First-principles data

When Cd incorporated on the Mo sublattice (10-fold site) in monoclinic MoAl4 (Cm) (site fraction 1/6) is calculated with DFT (PBEsol), the density of states within about 0.4 eV of the Fermi energy is 0.321 states/eV per atom.
We ran optPBE-vdW on orthorhombic CaPdIn4 (Cmcm) and found that its density of states within about 0.4 eV of the Fermi energy is 0.379 states/eV per atom.
We ran SOGGA on a neutral Ir vacancy (site 1 of 2) in Ir3CuAl4 (P4/mmm) (32-atom cell) and found that its density of states within about 0.4 eV of the Fermi energy is 0.245 states/eV per atom.
When orthorhombic ZrRhCuSi2 (F222) is calculated with BEEF-vdW, the density of states within about 0.4 eV of the Fermi energy is 0.489 states/eV per atom.
We ran HSE03 on a neutral Pd interstitial in YbPdBi (F-43m) (24-atom cell) (remark: doubtful) and found that its density of states within about 0.4 eV of the Fermi energy is 1.224 states/eV per atom.
When hexagonal SrMg6Au4 (P-6m2) is calculated with rev-vdW-DF2, the density of states within about 0.4 eV of the Fermi energy is 0.436 states/eV per atom.
When a neutral Ti vacancy in TiFePd4 (Cmmm) (36-atom cell) is calculated with DFT (PBEsol), the density of states within about 0.4 eV of the Fermi energy is 0.779 states/eV per atom, the spin polarisation of the electronic states near the Fermi level is -43.62 %, the net spin magnetisation per cell is 17.16 μ_B and the highest spin moment of any atom is 2.927 μ_B.
When a neutral Zr vacancy (3-fold site) in Zr4Sb2AsP (P-3m1) (32-atom cell) is calculated with r2SCAN meta-GGA, the density of states within about 0.4 eV of the Fermi energy is 0.429 states/eV per atom.
We ran r2SCAN meta-GGA on hexagonal BaSr2Ag6 (P6/mmm) and found that its density of states within about 0.4 eV of the Fermi energy is 0.389 states/eV per atom.
We ran LAK on CuGaSn2O6 (R3) and found that its density of states within about 0.4 eV of the Fermi energy is 0.582 states/eV per atom.
When monoclinic W9Sn2Pt16 (C2/m) (pair arrangement: intermediate) is calculated with HISS, the density of states within about 0.4 eV of the Fermi energy is 0.443 states/eV per atom.
When W substituting for Ti (site 3 of 3) in Zr2Ti5N7 (I4/mmm) (20% W) is calculated with r²SCAN+SOC, the density of states within about 0.4 eV of the Fermi energy is 0.443 states/eV per atom.
When Mg2Ni3As (P63/mmc) is calculated with r2SCAN meta-GGA, the density of states within about 0.4 eV of the Fermi energy is 0.483 states/eV per atom.
When orthorhombic Hf3PdNiSi3 (Amm2) is calculated with HSE06 hybrid DFT, the density of states within about 0.4 eV of the Fermi energy is 0.298 states/eV per atom.
We ran DFT (PBEsol) on orthorhombic CaRhIn4 (Pmma) and found that its density of states within about 0.4 eV of the Fermi energy is 0.278 states/eV per atom.
When Cd incorporated on the In sublattice (6-fold site) in hexagonal In7Sn3 (P6_3mc) (site fraction 1/28) is calculated with HSEsol, the density of states within about 0.4 eV of the Fermi energy is 0.453 states/eV per atom.
We ran HISS on tetragonal Ag6SnSb (P4/mmm) (remark: doubtful) and found that its density of states within about 0.4 eV of the Fermi energy is 0.229 states/eV per atom.
When rhombohedral InGa4PSb4 (R3m) is calculated with HISS, the density of states within about 0.4 eV of the Fermi energy is 0.030 states/eV per atom.
We ran DFT (PBEsol) on cubic MoC (Fm-3m) and found that its density of states within about 0.4 eV of the Fermi energy is 0.600 states/eV per atom.
When W incorporated on the Mo sublattice (next to 9 Ge) in monoclinic TaMo3Ge7Si (Pm) (site fraction 1/6) is calculated with HSEsol, the density of states within about 0.4 eV of the Fermi energy is 0.171 states/eV per atom.
We ran HSE06 hybrid DFT on a neutral O monovacancy in triclinic La5B2N4O2 (P-1) (26-site supercell) and found that its density of states within about 0.4 eV of the Fermi energy is 0.213 states/eV per atom.
When a neutral Sb monovacancy (5-fold site) in tetragonal Hf2SnSb3 (P-4m2) (24-site supercell) is calculated with SCAN, the density of states within about 0.4 eV of the Fermi energy is 0.361 states/eV per atom.
When tetragonal SrMgPt2Sn (I-4m2) is calculated with r²SCAN+SOC, the density of states within about 0.4 eV of the Fermi energy is 0.448 states/eV per atom.
When a neutral Sr-on-Mg antisite in SrCa3Mg4 (P4/mmm) (32-atom cell) is calculated with OFR2, the density of states within about 0.4 eV of the Fermi energy is 0.855 states/eV per atom.